Simulation summary

crystal  space group  system  method  EA − EV of the dopant [eV]  energy separation between the deepest defect level and the nearest band edge [eV]
CuLiMg2Rb2Te4  C222  sodium substitutional on magnesium (Na_Mg)  r2SCAN+rVV10, against HSE06's band edges  0.62  0.62
BCd4H4I7  P3m1  sodium substitutional on cadmium (Na_Cd)  r2SCAN+rVV10, against HSE06's band edges  0.78  0.78
alpha-C3Mg2  -  boron substitutional on carbon (B_C)  r2SCAN+rVV10, against HSE06's band edges  0.73  0.73
CuI2LiMg2Te2  P-421m  sodium substitutional on magnesium (Na_Mg)  r2SCAN, against HSE06's band edges  0.83  0.83
Be2Cd3S6Zn  I-42d  sodium substitutional on cadmium (Na_Cd)  r2SCAN+rVV10, against HSE06's band edges  0.48  0.48
Hf2O6Sn  Pbcn  scandium substitutional on hafnium (Sc_Hf)  r2SCAN, against HSE06's band edges  1.13  1.13
BaSrOTe  P4/nmm  Na on Sr's site  r2SCAN, against HSE06's band edges  0.44  0.44
α-BeBr2  -  lithium substitutional on beryllium (Li_Be)  r2SCAN+rVV10, against HSE06's band edges  1.83  1.83
Be3H2S2Se2  Fdd2  lithium substitutional on beryllium (Li_Be)  r2SCAN+rVV10, against HSE06's band edges  0.97  0.97
Cl6K2PbSn  P21/c  sulfur substitutional on chlorine (S_Cl)  r2SCAN+rVV10, against HSE06's band edges  0.67  0.67
Ba2GaO6Sb  Fm-3m  potassium substitutional on barium (K_Ba)  r2SCAN, against HSE06's band edges  0.50  0.50
Ba2GaNbO6  Fm-3m  K on Ba's site  r2SCAN, against HSE06's band edges  0.51  0.51
Be4Se5Zn  I-4  lithium substitutional on beryllium (Li_Be)  r2SCAN+rVV10, against HSE06's band edges  0.39  0.39
C4GeSi3  P63mc  boron substitutional on carbon (B_C)  r2SCAN+rVV10, against HSE06's band edges  0.54  0.54
ZnGa2GeN4  I-42m  Mg on Ga's site  r2SCAN, against HSE06's band edges  0.38  0.38
defect chalcopyrite Al2CdTe4  -  beryllium substitutional on aluminum (Be_Al)  r2SCAN+rVV10, against HSE06's band edges  0.44  0.44